First-principles data

Compound, Case, Method, Remark, Result
orthorhombic (Pca2_1) Hf0.5Zr0.5O2(001) ferroelectric capacitor with Ti-terminated TiC(111) electrodes at zero bias, "8 cation layers, ordered alloy, rock-salt TiC strained to match the film, abrupt interfaces, single domain, polarization referenced to cubic fluorite", r2SCAN+rVV10, this method missed its lab check; includes any change in the interface's bonding, n-type SBH difference between polarization states (away from minus toward the electrode) 0.48 eV; screening length λ_eff 0.043 angstrom
wurtzite-structured ZnO(0001) thin film with zirconium (0001) top and bottom electrodes shorted together, "film of 8 cation planes, hcp Zr strained in-plane to the film, one polarization domain", PBEsol with a finer k-mesh on r2SCAN+rVV10 geometries, "the same calculation in r2SCAN+rVV10 missed its lab check; an interface reacted; sensitive to the k-mesh; a band edge is near the Fermi level in r2SCAN+rVV10, so carriers may spill into the film; includes any change in the interface's bonding", n-type SBH difference between polarization states (away from minus toward the electrode) -0.05 eV
a shorted capacitor of polar (Pca21) HfO2 (001) between W(110) electrodes, "10 cation planes thick, bcc W strained to fit the film, abrupt single-domain model, polarization counted from cubic fluorite", LDA on r2SCAN+rVV10 geometries, the same calculation in r2SCAN+rVV10 missed its lab check; includes any change in the interface's bonding, n-type SBH difference between polarization states (away from minus toward the electrode) -0.44 eV
a shorted capacitor of tetragonal (P4mm) PbTiO3 (001) between Co-ended CoAl(001) electrodes, "16 cation planes thick, ending in TiO2 below and PbO above, CsCl-type CoAl strained to fit the film, abrupt single-domain model, at the top electrode", PBEsol with a finer k-mesh on r2SCAN+rVV10 geometries, "the same calculation in r2SCAN+rVV10 missed its lab check; carriers spilled into the film in r2SCAN+rVV10, so barriers and fields reflect a pinned band edge, not the interface; sensitive to spin; includes any change in the interface's bonding", n-type SBH difference between polarization states (away from minus toward the electrode) 0.67 eV
a shorted capacitor of wurtzite Al0.67Sc0.33N (0001) between Pt(111) electrodes, "8 cation planes thick, ordered alloy with zigzag chains of the rarer cation, fcc Pt strained to fit the film, abrupt single-domain model, with 1 N removed and 1 O added for each outermost cation at its top interface, at the top electrode", LDA on r2SCAN+rVV10 geometries, "the same calculation in r2SCAN+rVV10 missed its lab check; a band edge is near the Fermi level in r2SCAN+rVV10, so carriers may spill into the film; includes any change in the interface's bonding", n-type SBH difference between polarization states (away from minus toward the electrode) 1.74 eV
"MFM capacitor at V = 0 (film: Pca21 Hf0.5Zr0.5O2 (001), both electrodes: W (110))", "t = 8 cation layers, ordered alloy, εxx = εyy = -2%, bcc W strained to film, monodomain, abrupt interfaces, P = 0 for cubic fluorite", PBEsol on r2SCAN+rVV10 geometries, the same calculation in r2SCAN+rVV10 missed its lab check; includes any change in the interface's bonding, n-type SBH difference between polarization states (away from minus toward the electrode) -0.36 eV
orthorhombic (Pca2_1) Hf0.5Zr0.5O2(001) ferroelectric capacitor with Ti-terminated TiN(111) electrodes at zero bias, "8 cation planes thick, ordered alloy, rock-salt TiN strained to fit the film, abrupt single-domain model, polarization counted from cubic fluorite, with 1/2 O added and 1/2 H added for each outermost cation at its top interface, at the top electrode", RPBE on r2SCAN+rVV10 geometries, the same calculation in r2SCAN+rVV10 missed its lab check; includes any change in the interface's bonding, n-type SBH difference between polarization states (away from minus toward the electrode) -0.24 eV
"MFM capacitor at V = 0 (film: Pca21 Hf0.5Zr0.5O2 (111), both electrodes: Ru (0001))", "6 cation planes thick, ordered alloy, hcp Ru strained to fit the film, abrupt single-domain model, polarization counted from cubic fluorite, with Mo in place of all the outermost cations and 1 O added for each outermost cation at its top interface, at the top electrode", PBEsol with a finer k-mesh on r2SCAN+rVV10 geometries, "the same calculation in r2SCAN+rVV10 missed its lab check; rough, as the potential in the film isn't linear; includes any change in the interface's bonding", n-type SBH difference between polarization states (away from minus toward the electrode) 0.18 eV
"MFM capacitor at V = 0 (film: Pca21 HfO2 (001), both electrodes: Nb (110))", "8 cation layers thick, bcc Nb strained to match the film, single domain with abrupt interfaces, polarization relative to cubic fluorite", TASK on r2SCAN+rVV10 geometries, the same calculation in r2SCAN+rVV10 missed its lab check; includes any change in the interface's bonding, n-type SBH difference between polarization states (away from minus toward the electrode) -0.49 eV
short-circuited metal-insulator-metal stack of hexagonal wurtzite GaN(0001) with SrO-terminated SrVO3(001) on both sides, "8 cation layers thick, cubic perovskite SrVO3 strained to match the film, single domain with abrupt interfaces", LDA on r2SCAN+rVV10 geometries, "the same calculation in r2SCAN+rVV10 missed its lab check; an electrode reconstructed; sensitive to spin; carriers spilled into the film in r2SCAN+rVV10, so barriers and fields reflect a pinned band edge, not the interface; includes any change in the interface's bonding", n-type SBH difference between polarization states (away from minus toward the electrode) 2.76 eV
a shorted capacitor of polar (Pca21) Hf0.5Zr0.5O2 (001) between Mo(110) electrodes, "8 cation planes thick, ordered alloy, bcc Mo strained to fit the film, abrupt single-domain model, polarization counted from cubic fluorite, with Nb in place of the metal of the electrode's first plane at its top interface, at the bottom electrode", LDA on r2SCAN+rVV10 geometries, the same calculation in r2SCAN+rVV10 missed its lab check; includes any change in the interface's bonding, n-type SBH difference between polarization states (away from minus toward the electrode) -0.08 eV
a shorted capacitor of polar (Pca21) Hf0.5Zr0.5O2 (001) on Ti-ended TiN(111) and under Au(111), "8 cation planes thick, ordered alloy, rock-salt TiN and fcc Au strained to fit the film, abrupt single-domain model, polarization counted from cubic fluorite, at the bottom electrode", PBEsol on r2SCAN+rVV10 geometries, the same calculation in r2SCAN+rVV10 missed its lab check; an electrode reconstructed; includes any change in the interface's bonding, n-type SBH difference between polarization states (away from minus toward the electrode) 0.82 eV
short-circuited Au(111)/ZrO2(111)/Au(111) capacitor with the film in the ferroelectric Pca2_1 phase, "6 cation monolayers, single-domain state, abrupt contacts to face-centred cubic Au strained onto the film, P defined relative to centrosymmetric cubic fluorite", PBEsol with a finer k-mesh on r2SCAN+rVV10 geometries, the same calculation in r2SCAN+rVV10 missed its lab check; the electrode is strained by up to 6.8%; an electrode reconstructed; includes any change in the interface's bonding, n-type SBH difference between polarization states (away from minus toward the electrode) 0.29 eV
shorted metal-insulator-metal capacitor with IrAl(110) electrodes and a wurtzite ZnO(0001) dielectric, "8 cation planes in the film, lattice mismatch taken up by straining the CsCl-type IrAl, sharp-interface monodomain model", RPBE on r2SCAN+rVV10 geometries, "the same calculation in r2SCAN+rVV10 missed its lab check; the electrode is strained by up to 6.5%; an electrode reconstructed; a band edge is near the Fermi level in r2SCAN+rVV10, so carriers may spill into the film; includes any change in the interface's bonding", n-type SBH difference between polarization states (away from minus toward the electrode) -0.33 eV
"MFM capacitor at V = 0 (film: Pca21 ZrO2 (001), both electrodes: W (110))", "8 cation planes thick, bcc W strained to fit the film, abrupt single-domain model, polarization counted from cubic fluorite, with 1/2 F added for each outermost cation at its top interface, at the top electrode", LDA on r2SCAN+rVV10 geometries, the same calculation in r2SCAN+rVV10 missed its lab check; includes any change in the interface's bonding, n-type SBH difference between polarization states (away from minus toward the electrode) -0.42 eV
a shorted capacitor of polar (Pca21) Hf0.5Zr0.5O2 (001) between O-ended IrO2(100) electrodes, "8 cation planes thick, ordered alloy, rutile IrO2 strained to fit the film, abrupt single-domain model, polarization counted from cubic fluorite, with 1/2 O removed for each outermost cation at its top interface, at the bottom electrode", r2SCAN+rVV10, this method missed its lab check; an electrode reconstructed; includes any change in the interface's bonding, n-type SBH difference between polarization states (away from minus toward the electrode) 2.20 eV; screening length λ_eff 0.277 angstrom
a shorted capacitor of polar (Pca21) Hf0.5Zr0.5O2 (001) between Ag(111) electrodes, "8 cation planes thick, ordered alloy, fcc Ag strained to fit the film, abrupt single-domain model, polarization counted from cubic fluorite", RPBE on r2SCAN+rVV10 geometries, the same calculation in r2SCAN+rVV10 missed its lab check; includes any change in the interface's bonding, n-type SBH difference between polarization states (away from minus toward the electrode) -0.51 eV
polar tetragonal (P4mm) PbTiO3(001) slab between the (001) faces of two short-circuited iridium electrodes, "16 cation planes thick, ending in TiO2 below and PbO above, fcc Ir strained to fit the film, abrupt single-domain model, at the top electrode", PBEsol on r2SCAN+rVV10 geometries, "the same calculation in r2SCAN+rVV10 missed its lab check; carriers spilled into the film in r2SCAN+rVV10, so barriers and fields reflect a pinned band edge, not the interface; includes any change in the interface's bonding", n-type SBH difference between polarization states (away from minus toward the electrode) -0.21 eV
a shorted capacitor of polar (Pca21) HfO2 (001) between Ti(0001) electrodes, "8 cation planes thick, hcp Ti strained to fit the film, abrupt single-domain model, polarization counted from cubic fluorite", LDA on r2SCAN+rVV10 geometries, the same calculation in r2SCAN+rVV10 missed its lab check; includes any change in the interface's bonding, n-type SBH difference between polarization states (away from minus toward the electrode) 0.18 eV
shorted capacitor of polar (Pca21) Hf0.5Zr0.5O2 (001) on Ti-ended TiN(111) and under RuAl(110), "8 cation planes thick, ordered alloy, rock-salt TiN and CsCl-type RuAl strained to fit the film, abrupt single-domain model, polarization counted from cubic fluorite, at the bottom electrode", RPBE on r2SCAN+rVV10 geometries, the same calculation in r2SCAN+rVV10 missed its lab check; includes any change in the interface's bonding, n-type SBH difference between polarization states (away from minus toward the electrode) 0.59 eV
short-circuited Ir(111)/Hf0.5Zr0.5O2(111)/Ir(111) capacitor with the film in the ferroelectric Pca2_1 phase, "6 cation planes thick, ordered alloy, fcc Ir strained to fit the film, abrupt single-domain model, polarization counted from cubic fluorite, with 1/2 N added for each outermost cation at its top interface, at the top electrode", PBEsol with a finer k-mesh on r2SCAN+rVV10 geometries, the same calculation in r2SCAN+rVV10 missed its lab check; includes any change in the interface's bonding, n-type SBH difference between polarization states (away from minus toward the electrode) 0.47 eV
shorted capacitor of polar (Pca21) Hf0.5Zr0.5O2 (001) on Ti-ended TiN(111) and under Ta(110), "8 cation planes thick, ordered alloy, rock-salt TiN and bcc Ta strained to fit the film, abrupt single-domain model, polarization counted from cubic fluorite, at the top electrode", PBEsol with a finer k-mesh on r2SCAN+rVV10 geometries, the same calculation in r2SCAN+rVV10 missed its lab check; includes any change in the interface's bonding, n-type SBH difference between polarization states (away from minus toward the electrode) -0.58 eV
polar tetragonal (P4mm) PbZr0.5Ti0.5O3(001) slab between the (001) faces of two short-circuited rhodium electrodes, "16 cation planes thick, ending in (Zr,Ti)O2 below and PbO above, ordered alloy, fcc Rh strained to fit the film, single domain, at the bottom electrode", PBEsol with a finer k-mesh on r2SCAN+rVV10 geometries, the same calculation in r2SCAN+rVV10 missed its lab check; the electrode is strained by up to 6.0%; an interface reacted; includes any change in the interface's bonding, n-type SBH difference between polarization states (away from minus toward the electrode) 0.66 eV
orthorhombic (Pca2_1) Hf0.5Zr0.5O2(001) ferroelectric capacitor with N-terminated MoN(0001) electrodes at zero bias, "8-cation-plane slab with ordered cations, MoN in the NiAs structure epitaxially strained to the slab, atomically abrupt contacts, no domain walls, zero of polarization at cubic fluorite", LDA on r2SCAN+rVV10 geometries, the same calculation in r2SCAN+rVV10 missed its lab check; the electrode is strained by up to 8.1%; an electrode reconstructed; includes any change in the interface's bonding, n-type SBH difference between polarization states (away from minus toward the electrode) -0.66 eV